Computed values

gaseous YMe3, name: trimethylyttrium
functional: ωB97M-V//ωB97X-D3(BJ)
E(cation, optimized) − E(cation, neutral geometry): -0.75 eV
ΔE for anion relaxation from the neutral equilibrium structure: -0.10 eV